1. aqueous-phase ligand substitution step [SiF$_{4}$(OH)$_{2}$]²⁻ + HF ⇄ [SiF$_{5}$(OH)]²⁻ + H$_{2}$O: ωB97M-V/SMD//B3LYP-D4 with 12 explicit outer waters (remark: not checked against measurements, and ωB97M-V/SMD's mean absolute error on binding constants is 1.8 log units) logarithm of the equilibrium constant (log_10 K) at 25 °C 9.3, standard Gibbs free energy change for the reaction at 25 °C -53.0 kJ mol⁻¹
2. amorphous SiO$_{2}$ film surface with an areal OH density of 4.1/nm², reaction O-H* + HfCp(NMe2)3 → O-Hf(C5H5)(NMe2)2* + HNMe2 (HfCp(NMe2)3 = (cyclopentadienyl)tris(dimethylamido)hafnium) at a full inhibitor layer of pivalic acid (bound by tBuCOOH + OH* → C5H9O2* + H2O; 2.8 per nm²), 1.45 nm² slab cell, gas phase at 10 Pa: transition-state theory on optB88-vdW//r2SCAN+rVV10 (remark: not checked against measurements; a spectator ligand has slipped on or left its metal; one patch of a glass that a learned potential made; the slab has a lower form; with estimated vibrations) log10(net TOF / s⁻¹) at 150 °C, without competing reactions -8.9, log10(net TOF / s⁻¹) at 250 °C, without competing reactions -8.4, log10(net TOF / s⁻¹) at 350 °C, without competing reactions -8.0
3. α-Al2O3 (R-3c), N on O's site next to N on O's site, charge -1, spin 1/2, about C1 symmetry, nucleus: Al with 5 O at 1.87 to 1.98 Å and 1 N at 1.99 Å, 4.58 Å from the atom with the most spin: DD-PBE0 on HSE06 geometries ²⁷Al quadrupolar coupling constant -2.92 MHz, spin density integrated over the atom's Voronoi cell 0.025 electrons
4. the gas-phase dissociative ionization e⁻ + W(CO)5(NH3) → W(CO)5⁺ + NH3 + 2 e⁻: B2GP-PLYP-D3(BJ)//ωB97X-D3(BJ) (remark: not checked against measurements) 0 K thermochemical limit for the reaction 9.90 eV
5. epitaxial Mo strained to the in-plane lattice of Nb(110), 3 monolayers: r2SCAN+rVV10 work function (WF) 4.50 eV, shortest interfacial bond length to substrate Nb 2.75 Å, average Bader charge of the first-layer atoms -0.21 e, abs(μ$_{spin}$) per atom (Hirshfeld, top layer) 0.00 μ_B, d-band center of the topmost atomic layer (E$_{F}$ = 0) -0.11 eV
6. dissociative electron ionisation of an isolated SeF$_{3}$ molecule into SeF$_{2}$⁺, atomic fluorine and 2 outgoing electrons: PBE0-D3(BJ)//ωB97X-D3(BJ) (remark: not checked against measurements) 0 K thermochemical limit for the reaction 12.52 eV
7. BaPt$_{2}$ (Fd$\bar{3}$m, cubic), cell and coordinates from the r²SCAN meta-GGA: LAK + Boltzmann transport with a constant mean free path (remark: the same calculation in r2SCAN missed its lab check; the mean Hall coefficient's sign depends on the scattering that is assumed) weak-field ordinary Hall coefficient at 295 K -4.28 ×10⁻¹⁰ m³/C
8. (0001) surface of β-Si$_{3}$N$_{4}$ with NH$_{2}$ and NH coverages of 6.0 and 6.0 nm⁻², C atom (bonded to 3 F and C; C-F 1.34 to 1.35 Å, C-C 1.53 Å) of intact adsorbed hexafluoroacetylacetone (enol), surface coverage 0.67 nm⁻²: r2SCAN ΔSCF on r2SCAN+rVV10 geometries (remark: its lab check passed, but had no case like this; at best metastable, as a reacted form is lower; less sure, as electrons probably drifted into a level that the hole pulls down) C 1s XPS peak position on a binding-energy scale zeroed at the adsorbate-free surface's vacuum level and calibrated with one measured line 295.60 eV
9. wurtzite Al$_{0.83}$Sc$_{0.17}$N containing 16.7 at.% lanthanum relative to total cations, zero pressure, one Al$_{32}$Sc$_{8}$La$_{8}$N$_{48}$ SQS: r2SCAN+rVV10 effective coordination of N atoms 3.4, average bond length of N 1.955 Å
10. gas-phase dissociative ionization e⁻ + MoCp2(NH2)2 → MoCp2(NH2)⁺ + NH2 + 2 e⁻: ωB97M-V//ωB97X-D3(BJ) (remark: not checked against measurements) 0 K thermochemical limit for the reaction 7.17 eV
11. vacancy-compensated Sb-doped ZrO$_{2}$ in the antipolar Pbca structure, 6.25% Sb on cation sites, 1.56% V_O on O sites, zero pressure, one Zr$_{30}$Sb$_{2}$O$_{63}$ SQS: HSE06 on r2SCAN+rVV10 geometries (remark: not checked against measurements) energy difference from the polar Pca2_1 phase, E − E(Pca2_1) 3.7 meV per formula unit
12. vacancy-compensated Al-doped HfO$_{2}$ in the antipolar Pbca structure, 6.25% Al on cation sites, 1.56% V_O on O sites, lattice-matched to the polar phase's (001) plane under +1% biaxial strain, own minimum-energy orientation, cation disorder from a single Hf$_{30}$Al$_{2}$O$_{63}$ SQS: HSE06 on r2SCAN+rVV10 geometries (remark: not checked against measurements) energy relative to the polar o-phase (Pca2_1) film 12.8 meV per formula unit
13. breakdown of CCHCHCHCC already adsorbed on ruthenium (0001) into CCHCHCHC* and adsorbed C: rev-vdW-DF2 d(C–C) at the saddle point for the bond being cleaved 2.04 Å, absolute value of the transition-state imaginary frequency, frozen slab 265 cm-1, q$_{Bader}$(ads) at the TS -1.28 e, ΔZPE‡ (forward) -0.05 eV
14. hydroxylated m-ZrO$_{2}$($\bar{1}$11) with 4.5 bridging OH/nm², reaction [C4H10O3P]H* + MoCl5 → [C4H10O3P]MoCl4* + HCl at a full inhibitor layer of butylphosphonic acid (bound by BuPO3H2 + OH* → PC4H10O3* + H2O; 4.5 per nm²), less one molecule per cell,, 1.33 nm² of surface per supercell: r2SCAN+rVV10 (remark: an unconfirmed saddle; the reference layer relaxed to a lower form) Bader charge of the reacting O atom at the transition state -1.35 e, Bader charge of the reacting H atom at the transition state 0.51 e, Bader charge of the reacting Mo atom at the transition state 2.16 e, Bader charge of the reacting Cl atom at the transition state -0.46 e
15. underdense amorphous InGaZnO$_{4}$ of density 5.24 g/cm³, O atom (bonded to 2 In and 1 Ga at 1.89 to 2.10 Å), pristine, quenched model 3: HSE06 on r2SCAN geometries (remark: such values missed their lab check; a learned potential made the glass) C_Q(¹⁷O) 5.70 MHz
16. Li2AgIn (F-43m), (111) top surface, current along [10-1], single crystal with fully diffuse surfaces: r2SCAN + a Boltzmann size-effect model (remark: not checked against measurements; its bulk resistivity comes from a calculation that missed its lab check) ρ$_{film}$ (5 nm, 295 K) 17.7 uOhm cm, ρ$_{film}$ (10 nm, 295 K) 12.8 uOhm cm, ρ$_{film}$ (20 nm, 295 K) 10.2 uOhm cm
17. gaseous Sb(iBu)Cl2: PBE0-D3(BJ) Sb-C bond length (central atom to ligand) 2.152 Å, Sb-Cl bond length (central atom to ligand) 2.353 Å, IAO net atomic charge on the central antimony atom 0.96 e, q$_{Bader}$(Sb), central atom 1.40 e
18. the gas-phase dissociative electron attachment e⁻ + IrMeF → IrMe + F⁻: PBE0-D3(BJ)//ωB97X-D3(BJ) (remark: not checked against measurements; a ground state's spin is unsure) 0 K thermochemical limit for the reaction 0.81 eV
19. acid hydrolysis of the Si–N bond in the silicon nitride cluster model Si(OH)$_{3}$-NH$_{2}$ by H$_{3}$O⁺ in aqueous solution, associative attack at 1 molar etchant, with 4 more water molecules included explicitly: LC-ωPBE-D3(BJ)/SMD//B3LYP-D4 (remark: this method missed its lab check; ωB97M-V's Si-N barriers are far below those from measured etch rates) Gibbs free energy of activation ΔG‡ at 25 °C for the greatest climb from the reactants or any previously reached minimum 30.3 kJ mol⁻¹, log10 of the reaction rate per bond in 1/s from the Eyring equation at 25 °C with 1 M etchant 7.5
20. a single Sn adatom on Ti(0001), unreacted with the surface: r2SCAN+rVV10 (remark: this method missed its lab check; the slab's magnetism may be an artefact) single-atom adsorption strength relative to the gas-phase atom (higher = more strongly bound) 4.32 eV
21. tetragonal (P42/nmc) phase of Hf$_{0.5}$Zr$_{0.5}$O$_{2}$ doped with Mg on 3.12% of cation sites, with 1.56% of the O sites vacant for charge compensation, lattice-matched to the polar phase's (111) plane under -1% biaxial strain, own minimum-energy orientation, cation disorder from a single Zr$_{16}$Hf$_{15}$MgO$_{63}$ SQS: DFT-PBEsol (remark: not checked against measurements; the tetragonal cell is distorted, and is tetragonal only on average) smallest pseudocubic lattice constant 5.072 Å, intermediate axis length of the pseudocubic unit cell 5.079 Å, longest pseudocubic axis 5.149 Å
22. gas-phase dissociation HfCl3(dmp) → HfCl2(dmp) + Cl, dmp: 3-dimethylaminopropyl: r2SCAN-D4//ωB97X-D3(BJ) (remark: not checked against measurements) bond strength (BDE, 0 K) 5.33 eV
23. InSb (F-43m), slip by 1/2[1-10] on (111), in the shuffle set: HSE06 on r2SCAN geometries (remark: not checked against measurements; the cell has little or no gap) unstable stacking energy, atoms relaxed only perpendicular to the fault plane 778 mJ/m²
24. a 4-atom Sb cluster on a free monolayer of MoS2, with one top S in 16 missing, unreacted with the surface: HSE06+D3(BJ)//r2SCAN+rVV10 (remark: the same calculation in r2SCAN+rVV10 missed its lab check; the flat form isn't level) energy of the heaped or upright form less the flat-lying form -2.95 eV
25. monoclinic P21/c ZrO$_{2}$ with 3.12% cation-site Be doping and 1.56% of O sites vacant for charge compensation, lattice-matched to the polar phase's (111) plane under +2% biaxial strain, own minimum-energy orientation, cation disorder from a single Zr$_{31}$BeO$_{63}$ SQS: r2SCAN+rVV10 (remark: not checked against measurements) smallest pseudocubic lattice constant 4.965 Å, intermediate axis length of the pseudocubic unit cell 5.139 Å, longest pseudocubic axis 5.341 Å
26. gas-phase dissociation SiMe3F → SiMe2F + CH3: CCSD(T)//ωB97X-D3(BJ) (remark: not checked against measurements) bond strength (BDE, 0 K) 4.05 eV
27. gaseous Si(vinyl)Cl2, name: dichloro(vinyl)silicon: binary-encounter-Bethe (BEB) theory on Hartree-Fock orbitals with an ωB97M-V threshold (remark: not checked against measurements) peak total electron-impact ionisation cross-section 13.7 Å², electron energy at the ionization cross section maximum 70 eV
28. gaseous NiF(dmamp)⁺, doublet, cation of: (1-dimethylamino-2-methyl-2-propoxo)fluoronickel: ωB97X-D3(BJ) interatomic distance d(Ni-F) 1.711 Å, interatomic distance d(Ni-O) 1.675 Å, interatomic distance d(Ni-N) 1.861 Å, θ_F-Ni-N 98 °, θ_F-Ni-O 171 °, θ_N-Ni-O 91 °
29. atomic chlorine on the bare Mo(110) surface, coverage of 0.89 nm⁻²: r2SCAN+rVV10 adsorbate net charge from Bader analysis -0.65 e, ΔΦ$_{ads}$ -0.07 eV, magnitude of the net Hirshfeld spin moment on the adsorbate 0.00 μ_B
30. Hf$_{3}$Cu$_{4}$Ge$_{2}$ (P$\bar{6}$2m, hexagonal), cell and coordinates from the r²SCAN meta-GGA: LAK + Boltzmann transport with a constant mean free path (remark: the same calculation in r2SCAN missed its lab check) ordinary Hall coefficient for B ∥ a and ω$_{cτ}$ ≪ 1 at 295 K (R$_{H}$ < 0 for electrons) -5.72 ×10⁻¹⁰ m³/C, 295 K low-field ordinary Hall coefficient (B along c, electrons negative, holes positive) 5.53 ×10⁻¹⁰ m³/C, direction-averaged initial slope dρ_H/dB of the ordinary Hall resistivity at 295 K (negative if electron-like) -1.97 ×10⁻¹⁰ m³/C
31. FSG (SiOF) with 7 at.% F (modeled as Si$_{36}$F$_{8}$O$_{68}$), one Kr atom, energetically preferred site in one glass model, centered 3.07 Å from the nearest atom of the unperturbed network, closest approach Kr–F at 3.13 Å: r2SCAN+rVV10 (remark: not checked against measurements; the glass is a bond-switching model) solution energy (relative to the free gas, negative if bound) -0.32 eV, solution-energy zero-point correction ΔE$_{ZPE}$ 0.01 eV
32. the reaction CHCHCHCHC* + O* → CCHCHCHC* + OH* on Ir(211): rev-vdW-DF2 (remark: not checked against measurements) Δ$_{r}$E for separately adsorbed species 0.01 eV